[r²SCAN+D3(BJ)] Sc2SiGeSe6 (R3) (remark: without LO-TO splitting): top optical phonon = 465 cm⁻¹
[r2SCAN] FePdCu2 (P4mm), -2% uniaxial strain along [100]: density of states within about 0.2 eV of the Fermi level = 0.504 states/eV per atom, mean Fermi velocity = 5.054 10⁵ m/s, spin polarisation near the Fermi level = -39.74 %, largest spin moment on one atom = 3.169 μB, energy relative to the unstrained cell = 2.352 meV/atom, uniaxial stress, positive in tension = -3.129 GPa
[rVV10] CuPSe (Pnma) (remark: doubtful: it includes the strain energy of another functional's geometry): energy of formation = -0.11 eV per atom
[HSE06] niobium molybdenum nitride NbMoN (P4/nmm): energy of formation = -0.87 eV per atom
[MACE-MPA-0 (machine-learned potential)] strontium nickel arsenide SrNi2As2 (I4/mmm): lowest optical phonon at the zone centre (negative if imaginary) = -30.10 cm⁻¹
[mBEEF] intermetallic Ba2Zn3 (Immm): density of states within about 0.2 eV of the Fermi level = 0.621 states/eV per atom
[LDA] ruthenium nickel germanide RuNiGe2 (Fm-3m) (remark: doubtful: it includes the strain energy of another functional's geometry): energy of formation = -0.06 eV per atom
[r2SCAN] Na2CdGeSe3S (Cm): energy of formation = -0.87 eV per atom
[LDA] MAX-phase V2CGe, at a pressure of 3 GPa: density of states within about 0.2 eV of the Fermi level = 0.627 states/eV per atom
[r2SCAN] tin carbide Sn13C (I-4m2): density of states within about 0.4 eV of the Fermi level = 0.182 states/eV per atom
[PBEsol] Cu2ZnSnS2Te2 (Fmm2): lowest optical phonon at the zone centre (negative if imaginary) = 53.31 cm⁻¹
[r2SCAN] titanium tin carbide TiSn3C4 (P3m1): mean electron mass = 0.67 electron masses
[LDA] intermetallic Ni2Cu2InSn (I4mm): volume = 14.0 Å³ per atom
[LDA] stannite Cu2HgSiTe4 (I-42m) (remark: without LO-TO splitting): top optical phonon = 353 cm⁻¹
[PBEsol] Pb4SnS3Se2 (Imm2), (100) in-plane biaxial strain of -1%: lowest optical phonon at the zone centre (negative if imaginary) = -72.54 cm⁻¹
[PBEsol] wurtzite SiGe (P63mc), -1.2% biaxial strain in the (0001) plane: volume = 20.8 Å³ per atom